DFT results

Crystal & Method & Remark & Highest phonon wavenumber at q = 0 (without LO–TO splitting) [cm⁻¹] \\
\hline
Hf$_3$SnC$_2$ MAX phase & PET-MAD-S 1.6 (machine-learned potential) & without LO-TO splitting & 585 \\